Calculations on a Fᵢ center in Al₃GaP₄ (P-43m, No. 215) (an ordered alloy) with HSE06 yield a distance from the F atom to its nearest neighbour, P (charge +1) of 1.75 Å.